Calculated properties

Formula; Case; Theory; Remark; Result
non-crystalline In-Zn oxide of metal composition In:Zn = 1:2; "Zn atom (with a share of the trapped electrons; neighbours O at 1.94, 2.03 and 2.03 Å; nearest metal Zn at 2.47 Å; 1.72 Å from the defect) at an O vacancy (charge 0; the missing O was bonded to 5 Zn; nearest metals Zn at 1.7 Å, Zn at 1.8 Å, Zn at 2.0 Å, Zn at 2.1 Å and Zn at 2.5 Å)"; HSE06 on r2SCAN geometries; "such values missed their lab check; a learned potential made the glass; it may ionize in a larger cell"; "quadrupole coupling C_Q of ⁶⁷Zn -12.7 MHz; field-gradient asymmetry η 0.78"
non-crystalline In-Zn oxide of metal composition In:Zn = 1:3; "Zn atom (bonded to 4 O; 3.97 Å from the defect) at interstitial H (charge -1; as H on metal; nearest metals Zn at 1.6 Å, Zn at 1.7 Å, Zn at 2.7 Å, In at 2.9 Å and Zn at 3.2 Å)"; r²SCAN; "such values missed their lab check; a learned potential made the glass; usually not the lowest form at this charge; includes a lasting rearrangement of the glass"; "quadrupole coupling C_Q of ⁶⁷Zn 15.0 MHz; field-gradient asymmetry η 0.69"
non-crystalline Ga-Zn oxide of metal composition Ga:Zn = 1:5; "Zn atom (neighbours O at 1.91, 1.93, 2.01 and 2.01 Å; nearest metal Zn at 2.77 Å; 2.27 Å from the defect) at interstitial H (charge +1; as a hydroxyl; nearest metals Zn at 2.3 Å, Zn at 2.5 Å, Zn at 2.5 Å, Zn at 2.6 Å and Zn at 2.7 Å)"; HSE06 on r2SCAN geometries; "such values missed their lab check; a learned potential made the glass"; "quadrupole coupling C_Q of ⁶⁷Zn 15.1 MHz; field-gradient asymmetry η 0.74"
non-crystalline In-Zn oxide of metal composition In:Zn = 1:5; "Zn atom (bonded to 4 O; 3.38 Å from the defect) at an O vacancy holding two H (charge 0; as two H on metals; the missing O was bonded to 2 In and 2 Zn; nearest metals Zn at 2.1 Å, Zn at 2.1 Å, In at 2.2 Å, In at 2.8 Å and Zn at 3.2 Å)"; HSE06 on r2SCAN geometries; "such values missed their lab check; a learned potential made the glass"; quadrupole coupling C_Q of ⁶⁷Zn -19.0 MHz
non-crystalline In-Zn oxide of metal composition In:Zn = 2:1; "Zn atom (neighbours O at 2.00, 2.01, 2.13 and 2.32 Å; H at 1.74 Å; nearest metal In at 3.11 Å; 1.74 Å from the defect) at an O vacancy with one H 3.3 Å away (charge -1; as H on metal; the missing O was bonded to 3 In and 1 Zn; the metals nearest to the vacant site are In at 1.8 Å, In at 1.9 Å, In at 2.0 Å, In at 3.4 Å and In at 3.5 Å)"; LAK on r2SCAN geometries; "such values missed their lab check; a learned potential made the glass; metals trap two of the electrons, and in HSE06 such forms are almost never as stable as charge +1"; "quadrupole coupling C_Q of ⁶⁷Zn 12.3 MHz; field-gradient asymmetry η 0.56"
In-Ga-Zn oxide (amorphous, 2:1:3 metal atomic ratio); "Zn atom (with a share of the trapped electrons; neighbours O at 2.02, 2.08 and 2.10 Å; nearest metal Zn at 2.43 Å; 1.63 Å from the defect) at an O vacancy (charge 0; the missing O was bonded to 1 In, 1 Ga and 2 Zn; nearest metals Zn at 1.6 Å, Zn at 1.6 Å, In at 2.0 Å, Ga at 2.3 Å and Zn at 3.3 Å)"; HSE06 on r2SCAN geometries; "such values missed their lab check; a learned potential made the glass"; "quadrupole coupling C_Q of ⁶⁷Zn 21.9 MHz; field-gradient asymmetry η 0.09"
In-Ga-Zn oxide (amorphous, 1:3:6 metal atomic ratio); "Zn atom (bonded to 4 O; 1.82 Å from the defect) at an O vacancy (charge +2; the missing O was bonded to 1 Ga and 2 Zn; nearest metals Zn at 1.8 Å, Ga at 2.4 Å, Zn at 2.5 Å, Zn at 2.7 Å and Ga at 2.8 Å)"; LAK on r2SCAN geometries; "such values missed their lab check; a learned potential made the glass; includes a lasting rearrangement of the glass"; quadrupole coupling C_Q of ⁶⁷Zn -9.1 MHz
In-Ga-Zn oxide (amorphous, 2:3:1 metal atomic ratio); Zn atom (bonded to 5 O at 1.92 to 2.27 Å), quenched structure 8, no defects; LAK on r2SCAN geometries; "such values missed their lab check; a learned potential made the glass; the sign means little, as η is near 1"; quadrupole coupling C_Q of ⁶⁷Zn -9.6 MHz
amorphous InGaZnO4; "Zn atom (bonded to 4 O; 3.32 Å from the defect) at an O vacancy with one H 4.0 Å away (charge -1; as H on metal; the missing O was bonded to 1 In, 1 Ga and 1 Zn; the metals nearest to the vacant site are Ga at 1.4 Å, In at 1.7 Å, Zn at 2.2 Å, Zn at 3.3 Å and In at 3.5 Å)"; LAK on r2SCAN geometries; "such values missed their lab check; a learned potential made the glass; metals trap two of the electrons, and in HSE06 such forms are almost never as stable as charge +1; the sign means little, as η is near 1"; quadrupole coupling C_Q of ⁶⁷Zn -16.0 MHz
In-Ga-Zn oxide (amorphous, 1:2:1 metal atomic ratio); "Zn atom (bonded to 4 O; 3.47 Å from the defect) at interstitial H (charge +1; as a hydroxyl; nearest metals In at 2.6 Å, Zn at 2.7 Å, In at 2.8 Å, Zn at 2.9 Å and In at 3.0 Å)"; LAK on r2SCAN geometries; "such values missed their lab check; a learned potential made the glass"; quadrupole coupling C_Q of ⁶⁷Zn -25.1 MHz
In-Ga-Zn oxide (amorphous, 1:4:1 metal atomic ratio); "Zn atom (bonded to 4 O; 2.31 Å from the defect) at an O vacancy (charge 0; the missing O was bonded to 1 In, 1 Ga and 1 Zn; nearest metals In at 2.3 Å, Zn at 2.3 Å, Ga at 2.6 Å, Ga at 2.6 Å and Zn at 3.2 Å)"; HSE06 on r2SCAN geometries; "such values missed their lab check; a learned potential made the glass; it may ionize in a larger cell; includes a lasting rearrangement of the glass; the sign means little, as η is near 1"; quadrupole coupling C_Q of ⁶⁷Zn -16.2 MHz
non-crystalline Ga-Zn oxide of metal composition Ga:Zn = 1:2; "Zn atom (neighbours O at 1.91, 1.98 and 2.08 Å; H at 1.63 Å; nearest metal Zn at 2.73 Å; 1.63 Å from the defect) at interstitial H (charge -1; as H on metal; nearest metals Zn at 1.6 Å, Zn at 1.7 Å, Zn at 2.0 Å, Zn at 2.7 Å and Zn at 3.4 Å)"; r²SCAN; "such values missed their lab check; a learned potential made the glass; usually not the lowest form at this charge"; "quadrupole coupling C_Q of ⁶⁷Zn 24.7 MHz; field-gradient asymmetry η 0.78"
non-crystalline Ga-Zn oxide of metal composition Ga:Zn = 1:1; "Zn atom (neighbours O at 1.92, 2.09 and 2.11 Å; H at 1.71 Å; nearest metal Zn at 2.72 Å; 1.71 Å from the defect) at an O vacancy holding two H (charge 0; as two H on metals; the missing O was bonded to 1 Ga and 2 Zn; nearest metals Ga at 1.8 Å, Zn at 2.0 Å, Zn at 2.1 Å, Zn at 2.8 Å and Zn at 3.7 Å)"; HSE06 on r2SCAN geometries; "such values missed their lab check; a learned potential made the glass; the sign means little, as η is near 1"; "quadrupole coupling C_Q of ⁶⁷Zn -18.9 MHz; field-gradient asymmetry η 0.89"
In-Ga-Zn oxide (amorphous, 3:2:1 metal atomic ratio); "Zn atom (bonded to 4 O; to 5 O without the defect; 1.94 Å from the defect) at an O vacancy (charge 0; the missing O was bonded to 3 In and 1 Zn; nearest metals In at 1.9 Å, Zn at 1.9 Å, In at 2.1 Å, In at 3.2 Å and Zn at 3.5 Å)"; HSE06 on r2SCAN geometries; "such values missed their lab check; a learned potential made the glass; it may ionize in a larger cell"; quadrupole coupling C_Q of ⁶⁷Zn 20.9 MHz
non-crystalline In-Zn oxide of metal composition In:Zn = 5:1; "Zn atom (bonded to 4 O; 3.54 Å from the defect) at interstitial H (charge +1; as a hydroxyl; nearest metals Zn at 2.5 Å, In at 2.6 Å, In at 2.7 Å, In at 2.9 Å and In at 3.1 Å)"; r²SCAN; "such values missed their lab check; a learned potential made the glass"; "quadrupole coupling C_Q of ⁶⁷Zn 19.3 MHz; field-gradient asymmetry η 0.23"
amorphous Ga-Zn oxide (Ga:Zn = 2:1); Zn atom (bonded to 4 O at 1.92 to 2.05 Å), defect-free, quenched sample 4; r2SCAN with semicore states; "such values missed their lab check; a learned potential made the glass"; quadrupole coupling C_Q of ⁶⁷Zn -11.0 MHz